| Formula | Case | Method | Remark | Residual resistivity of one spin channel alone, spin parallel to the starting moments [μΩ·cm] | Spin-down residual resistivity, down being antiparallel to the initial moments [μΩ·cm] |
|---|---|---|---|---|---|
| amorphous solid Al3V | liquid-quenched, ferromagnetic initialisation, clamped nuclei | r2SCAN + Kubo-Greenwood on PBEsol geometries | the same calculation in PBEsol missed its lab check on glasses; some moments ended antiparallel, which may not be the lowest order; this functional tends to overestimate metals' moments; a learned potential made the glass | 390 | 340 |